Sc₂AgS (No. 63) / r²SCAN / elastic constant (C66): 19.8 GPa
Ti₂VIn (No. 123) / r²SCAN / elastic constant (C11): 155 GPa / elastic constant (C12): 99.5 GPa
SrRuO₃ (No. 15) / r²SCAN (remark: elastically unstable) / elastic constant (C46): 1.7 GPa
SrZnSi₂ (No. 63) / r²SCAN / elastic constant (C44): 58.1 GPa
Au₂GaBi (No. 59) / r²SCAN / elastic constant (C44): 16.0 GPa
Co3TeO8 (C2/m) / r2SCAN+U+rVV10 / elastic constant (C46): 4.7 GPa
ordered CuGe₀.₅Si₀.₅Te₂ (No. 42) / r2SCAN+rVV10 / elastic constant (C55): 18.7 GPa
Zr₉Zn₄O₃ (No. 194) / r²SCAN / elastic constant (C12): 83.3 GPa
SrAgZn2Sn (Imm2) / r²SCAN / elastic constant (C12): 17.7 GPa
Sr2PdCu4Sb3 (P-4m2) / r²SCAN / elastic constant (C44): 11.9 GPa
CdBiSb (No. 1) / r2SCAN+rVV10 / elastic constant (C55): 13.2 GPa / elastic constant (C14): 1.5 GPa / elastic constant (C15): 11.7 GPa
MgMnAlS₄ (No. 74) / r²SCAN (remark: elastically unstable) / elastic constant (C66): -14.8 GPa
Mn(CO₃)(O₂) (No. 1) / r2SCAN+U+rVV10 / elastic constant (C24): -1.5 GPa / elastic constant (C25): 1.5 GPa / elastic constant (C26): 0.4 GPa / elastic constant (C34): -2.1 GPa / elastic constant (C35): 0.1 GPa / elastic constant (C36): 4.1 GPa
LaFe (R-3m) / r2SCAN+rVV10 / elastic constant (C11): 34.4 GPa
Y₄RhBi (No. 11) / r²SCAN / elastic constant (C66): 9.4 GPa / elastic constant (C25): -1.5 GPa
NiP₄ (No. 12) / r²SCAN / elastic constant (C15): 0.9 GPa / elastic constant (C35): 4.0 GPa